Computed values

C$_3$H$_7$N$_3$O$_5$ (space group C2/c)
functional: r2SCAN+rVV10
per-atom electron population of the occupied C(2p) states: 1.8
band center ε_2p − E$_{VBM}$ of occupied C states: -6.39 eV
per-atom electron population of the occupied H(1s) states: 0.4
band center ε_1s − E$_{VBM}$ of occupied H states: -6.87 eV
per-atom electron population of the occupied O(2p) states: 4.8
band center ε_2p − E$_{VBM}$ of occupied O states: -2.67 eV

Y$_2$Pd$_2$Sn (space group C2/c)
functional: DFT-r2SCAN
per-atom electron population of the occupied Sn(5p) states: 3.1
band center ε_5p − E$_F$ of occupied Sn states: -2.82 eV

Ac3Cu2CmO8 (space group P4mm)
functional: r2SCAN+U
Cm 6d orbital occupancy per atom: 1.2
band center ε_6d − E$_F$ of occupied Cm states: -2.87 eV
Cm 5f orbital occupancy per atom: 7.1
band center ε_5f − E$_F$ of occupied Cm states: -1.12 eV
per-atom electron population of the occupied O(2p) states: 4.8
band center ε_2p − E$_F$ of occupied O states: -2.31 eV

Ce$_2$Si$_7$ (space group Cmmm)
functional: DFT-r2SCAN
per-atom electron population of the occupied Ce(5d) states: 2.6
band center ε_5d − E$_F$ of occupied Ce states: -3.55 eV
per-atom electron population of the occupied Ce(4f) states: 1.2
band center ε_4f − E$_F$ of occupied Ce states: -0.69 eV
per-atom electron population of the occupied Si(3p) states: 2.6
band center ε_3p − E$_F$ of occupied Si states: -4.13 eV

CaPd$_6$Au$_5$ (space group Immm)
functional: DFT-r2SCAN
per-atom electron population of the occupied Pd(4d) states: 9.5
band center ε_4d − E$_F$ of occupied Pd states: -1.99 eV
per-atom electron population of the occupied Au(5d) states: 9.7
band center ε_5d − E$_F$ of occupied Au states: -3.84 eV

Ni (space group I4/mmm)
functional: DFT-r2SCAN
per-atom electron population of the occupied Ni(3d) states: 8.8
band center ε_3d − E$_F$ of occupied Ni states: -2.21 eV

Ca$_2$YPaN$_4$ (space group P2/m)
functional: DFT-r2SCAN
per-atom electron population of the occupied N(2p) states: 4.2
band center ε_2p − E$_{VBM}$ of occupied N states: -1.49 eV

MoRh$_6$In (space group P4/mmm)
functional: DFT-r2SCAN
per-atom electron population of the occupied Mo(4d) states: 5.0
band center ε_4d − E$_F$ of occupied Mo states: -3.36 eV
per-atom electron population of the occupied Rh(4d) states: 8.2
band center ε_4d − E$_F$ of occupied Rh states: -2.78 eV
per-atom electron population of the occupied In(5s) states: 1.1
band center ε_5s − E$_F$ of occupied In states: -6.33 eV

Ca$_2$Pt$_3$CuSi$_4$ (space group P$\bar{4}$m2)
functional: DFT-r2SCAN
per-atom electron population of the occupied Pt(5d) states: 9.0
band center ε_5d − E$_F$ of occupied Pt states: -4.47 eV
per-atom electron population of the occupied Cu(3d) states: 9.7
band center ε_3d − E$_F$ of occupied Cu states: -3.53 eV
per-atom electron population of the occupied Si(3p) states: 3.1
band center ε_3p − E$_F$ of occupied Si states: -3.83 eV

TaNbB$_3$ (space group Cmcm)
functional: DFT-r2SCAN
per-atom electron population of the occupied Ta(5d) states: 4.0
band center ε_5d − E$_F$ of occupied Ta states: -3.71 eV
per-atom electron population of the occupied Nb(4d) states: 4.1
band center ε_4d − E$_F$ of occupied Nb states: -4.47 eV
per-atom electron population of the occupied B(2p) states: 2.5
band center ε_2p − E$_F$ of occupied B states: -5.74 eV

Ni$_4$As$_3$Se$_5$ (space group R3)
functional: DFT-r2SCAN
per-atom electron population of the occupied Se(4p) states: 4.4
band center ε_4p − E$_F$ of occupied Se states: -4.34 eV

Zn$_3$MnS$_4$ (space group P3m1)
functional: DFT-r2SCAN
per-atom electron population of the occupied Zn(3d) states: 10
band center ε_3d − E$_{VBM}$ of occupied Zn states: -6.40 eV
per-atom electron population of the occupied Mn(3d) states: 5.3
band center ε_3d − E$_{VBM}$ of occupied Mn states: -2.27 eV
per-atom electron population of the occupied S(3p) states: 5.2
band center ε_3p − E$_{VBM}$ of occupied S states: -2.86 eV